First-principles data

With r2SCAN+D3(BJ), we obtain for a neutral H interstitial in ZnSb2Te in R3m (28-atom cell, from the pure elements) a formation energy E_f of 1.29 eV. With PET-OMat-S (machine-learned potential), we obtain for a neutral missing copper atom (V_Cu) (site 2 of 3) in orthorhombic Cu5PdZn6 in Cmmm (36-atom cell, from the pure elements) a formation energy E_f of 0.61 eV. Calculations on a neutral missing aluminum atom (V_Al) (14-fold site) in tetragonal Al3NiRh2 in P4/mmm (24-atom cell, from the pure elements) with HSE06 (remark: doubtful: it includes the strain energy of another functional's geometry) yield a formation energy E_f of 2.60 eV. Calculations on neutral nickel on the copper site (Ni_Cu) in orthorhombic Al4CuNi3 in Pmmm (32-atom cell, from the pure elements) with HSE06 (remark: doubtful: it includes the strain energy of another functional's geometry) yield a formation energy E_f of -0.98 eV. With r2SCAN+D3(BJ), we obtain for a neutral missing tantalum atom (V_Ta) (next to 4 S and 2 Se) in orthorhombic MoS6Se2Ta3 in Imm2 (24-atom cell, from the pure elements) a formation energy E_f of 6.40 eV. With r²SCAN, we obtain for a neutral missing calcium atom (V_Ca) in hexagonal AsCaPt in P-6m2 (24-atom cell, from the pure elements) a formation energy E_f of 4.12 eV. Calculations on neutral interstitial lanthanum (La_i) in tetragonal Ca6LaTe8 in I4/mmm (30-atom cell, from the pure elements) with PET-OMat-S (machine-learned potential) yield a formation energy E_f of -4.44 eV. With PET-OMat-S+D3(BJ) (machine-learned potential), we obtain for a neutral Al vacancy (site 2 of 4) in InAl4P2As3 in Cm (30-atom cell, from the pure elements) a formation energy E_f of 4.22 eV. Calculations on a neutral Rh interstitial in Sr2LaRh in Cm (36-atom cell, from the pure elements) with HSE06 (remark: doubtful: it includes the strain energy of another functional's geometry) yield a formation energy E_f of -1.41 eV. Calculations on a neutral missing palladium atom (V_Pd) (site 2 of 3) in orthorhombic AgAu2Pd5 in Pbam (32-atom cell, from the pure elements) with WC (remark: doubtful: it includes the strain energy of another functional's geometry) yield a formation energy E_f of 1.52 eV. Calculations on neutral bismuth on the tellurium site (Bi_Te) (site 2 of 2) in rhombohedral AsBi3Sc8Te4 in R-3m (32-atom cell, from the pure elements) with r²SCAN yield a formation energy E_f of 0.92 eV. Calculations on a neutral missing platinum atom (Va_Pt) in tetragonal GaPtV in I4mm (27-atom cell, from the pure elements) with PET-MAD-S 1.6 (machine-learned potential) yield a formation energy E_f of 2.13 eV. With PBEsol, we obtain for neutral interstitial oxygen (O_i) in monoclinic CaCs2Se2 in C2/c (30-atom cell, from the pure elements) a formation energy E_f of -1.45 eV. Calculations on neutral tin on the gold site (Sn_Au) (5-fold site) in tetragonal Au3Ba2GeSn4 in P-4m2 (30-atom cell, from the pure elements) with PET-OMat-S (machine-learned potential) yield a formation energy E_f of 0.86 eV. Calculations on a neutral missing zirconium atom (V_Zr) in orthorhombic Al3Au2Hf2IrZr in Amm2 (36-atom cell, from the pure elements) with r²SCAN yield a formation energy E_f of 3.71 eV. Calculations on neutral phosphorus on the nitrogen site (P_N) in orthorhombic AlGa2N2P in Imm2 (30-atom cell, from the pure elements) with HSE06 yield a formation energy E_f of 1.10 eV.